Simulation summary

compound  symmetry  system  functional  remark  result
TaAu2Cu  -  (110) film, ≈8 Å thick, Au → Pd substitution at the outermost Au sites  r²SCAN  -  work function 4.42 eV
Ti3GeN2  No. 194  neutral Ti vacancy (6-fold site), 48-atom cell, chemical potentials of the pure elements  SG4  doubtful: it includes the strain energy of another functional's geometry  E_form 4.06 eV